Computed values

Te substituting for Br in Ti2NF2Br (Pmmm) (25% Te) was studied in DFT-PBEsol, where its near-Fermi-level density of states (DOS, window half-width ≈ 0.4 eV) equals 0.353 states/eV per atom.